DFT results

TiMo2S8 (P-3m1), at 1 GPa | B1WC | theoretical lowest direct bandgap 0.770 eV
monoclinic MgCd2Te3 (C2) | HSE06 | theoretical lowest direct bandgap 1.596 eV
cubic Tl2LiAlH6 (Fm-3m) | PBEsol | theoretical lowest direct bandgap 1.300 eV
trigonal ordered In0.75Ga0.25S (P3m1), same cell size and shape as In3GaSe4 | PBEsol+D3(BJ)+SOC | theoretical lowest direct bandgap 0.486 eV
rhombohedral NaLiGeTeO6 (R3), under biaxial strain of -1% in the (0001) plane | r2SCAN-L | theoretical lowest direct bandgap 3.976 eV
tetragonal SrPbSn2O6 (I-42m), +3% equibiaxial strain in (100), other strain components zero | HSE06 | theoretical lowest direct bandgap 2.933 eV | median energy of optical excitations 8.416 eV | strain-induced change in total energy 26.33 meV per atom | avg. in-plane stress (+ = tension) 10.13 GPa
orthorhombic ordered GaSb0.5P0.5 (Pmc2_1), same cell size and shape as Ga2AsP | TPSS | theoretical lowest direct bandgap 0.353 eV
monoclinic LiAs3O8 (C2/m) | B3PW91 | theoretical lowest direct bandgap 3.427 eV
Xe (Fm-3m) | HISS | theoretical lowest direct bandgap 7.858 eV | hole effective mass mh* harmonically averaged over directions 1.979 m₀; vs observed: Xe (fcc, Fm-3m): band gap 9.3 eV
monoclinic Ba2Zn2PAsO (Cm) | r2SCAN | theoretical lowest direct bandgap 1.185 eV
triclinic C6H2Ga2Cl2O4 (P-1), uniaxial strain ε = +1.6% along [100] | rVV10 | theoretical lowest direct bandgap 0.959 eV
ScGe2SbTe5 (P3m1), -1% biaxial strain in the (0001) plane | LDA | theoretical lowest direct bandgap 0.456 eV
trigonal Cs2LiCoI6 (P-3m1) | HSEsol | theoretical lowest direct bandgap 1.984 eV
orthorhombic Sr4TaVN2O6 (Amm2) | PBEsol | theoretical lowest direct bandgap 1.066 eV
tetragonal SiH8 (I-4m2), at 0.5 GPa | DD-RSH-CAM | theoretical lowest direct bandgap 11.22 eV
orthorhombic calcium scandium oxide (CaSc2O4) (Pnma), under +3.6% shear between [100] and [010] | MN12-SX | theoretical lowest direct bandgap 5.474 eV